Simulation summary

formula	space group	theory	result	experimental value
Be2MgCl6	C2/c	r2SCAN+rVV10	D_calc 2.32 g/cm^3; cohesive energy (E_coh) 3.75 eV per atom	-
TlRb2SbO3	P2_13	r2SCAN	V/N 23.8 Å3/atom	-
Be2LiF5	Ccc2	r2SCAN+rVV10	min. optical phonon freq. 46 1/cm; maximum zone-center phonon frequency with LO-TO splitting 1000 1/cm; total bandwidth of hyperbolic dispersion 359 1/cm; lowest IR-active phonon frequency 330 1/cm	-
LuKF4	Cmcm	r2SCAN+rVV10	D_calc 4.33 g/cm^3; signed distance to the hull of all other phases (positive above) 92 meV per atom; cohesive energy (E_coh) 5.43 eV per atom	LuKF4 (phase not stated): density = 5.2 g/cm³
Mg3Ba2SiAs2	P6_3/mmc	r2SCAN+rVV10	D_calc 3.88 g/cm^3; signed distance to the hull of all other phases (positive above) 48 meV per atom; cohesive energy (E_coh) 3.46 eV per atom	-
Y2O6C4	C2/m	r2SCAN+rVV10	theoretical E_g 2.77 eV	-
CdCsSb	P6_3/mmc	r2SCAN	enthalpy of formation -0.53 eV per atom	-
BiNaCs2Br6	Fm-3m	r2SCAN+rVV10, averaged at 300 K	direction-averaged hole mass 2.35 m₀	-
fluorite-type NbH2	Fm-3m	r2SCAN	maximum phonon frequency ω_max at the Gamma point (no NAC) 1294 1/cm; min. optical phonon freq. 1059 1/cm; H vibrational wavenumber (in phase with its own images) 1177 1/cm	-
PdK3F5	Pnma	HSE06	theoretical smallest valence-to-conduction band separation at the same k-point 3.72 eV	-
AgKI2	Cmc2_1	r2SCAN+rVV10	theoretical E_g 2.63 eV	-
CuAsTe	P21/c	rev-vdW-DF2	enthalpy of formation 0.01 eV per atom	-
NiSrGe3	I4mm	r2SCAN	room-temperature resistivity 20.1 μΩ·cm	-
Ga4AlSbP4	Cm	an optimally tuned hybrid with spin-orbit coupling	theoretical E_g 1.59 eV	-
Cs3AuO	R3c	r2SCAN+rVV10	D_calc 5.64 g/cm^3; signed distance to the hull of all other phases (positive above) 75 meV per atom; cohesive energy (E_coh) 2.59 eV per atom	-
K2BaHgBi2	Pmc21	r2SCAN+rVV10	net spin moment 0.00 Bohr magnetons per atom	-
K2I3Br	C2/m	r2SCAN+rVV10	V/N 39.7 Å3/atom	-
WB2O6	Cm	r2SCAN+rVV10	enthalpy of formation -2.40 eV per atom	-
LiSbO3	C2/m	r2SCAN	net spin moment 0.00 Bohr magnetons per atom	-
Be2Ni2ThC	I4/mmm	r2SCAN	net spin moment 0.00 Bohr magnetons per atom	-
Ca2Te3O8	C2/c	HSE06	optical permittivity ε_opt 3.00; frequency of the softest optical mode at the Brillouin-zone center 38 1/cm; maximum zone-center phonon frequency with LO-TO splitting 814 1/cm	-
PdCa2SiC6	P-6m2	r2SCAN	D_calc 3.50 g/cm^3; signed distance to the hull of all other phases (positive above) -32 meV per atom; cohesive energy (E_coh) 6.21 eV per atom; DOS at the Fermi level 0.38 per eV per atom	-
KOCN	Pbcm	r2SCAN	V/N 16.0 Å3/atom	-
SmRuGe	Pnma	r2SCAN	D_calc 9.30 g/cm^3; signed distance to the hull of all other phases (positive above) 59 meV per atom; DOS at the Fermi level 0.67 per eV per atom	-
HfGe	Cmcm	r2SCAN	D_calc 11.54 g/cm^3; signed distance to the hull of all other phases (positive above) 21 meV per atom; cohesive energy (E_coh) 5.83 eV per atom; DOS at the Fermi level 0.30 per eV per atom	-
ZnYPO	R-3m	r2SCAN	V/N 16.4 Å3/atom	-
TaCuLi2O4	P2_1/c	HSE06	theoretical E_g 3.55 eV	-
CrAgKO4	Cmcm	r2SCAN+rVV10	net spin moment 0.00 Bohr magnetons per atom	-
TaCsTe3	P6_3/mmc	HSE06	theoretical E_g 0.00 eV	-
Sn3BaLi	I4mm	r2SCAN	phonon-limited electrical resistivity at 300 K in the lowest-resistivity direction 25.21 μΩ·cm; ratio of the resistivity along the least conductive direction to that along the most conductive 13.38; r2SCAN electron-phonon resistivity at 77 K in the Ziman approximation 8.40 μΩ·cm; temperature coefficient of the phonon-limited resistivity at 300 K in r2SCAN 0.34 % per K; r2SCAN Drude scattering time τ at 300 K 6.3 fs; r2SCAN plasma frequency 4.60 eV	-
Nb3TeI7	P63mc	r2SCAN+rVV10	D_calc 6.06 g/cm^3; signed distance to the hull of all other phases (positive above) -39 meV per atom; cohesive energy (E_coh) 3.68 eV per atom	-
pyrochlore Nb2Cd2O7	-	HSE06	theoretical smallest valence-to-conduction band separation at the same k-point 4.01 eV	-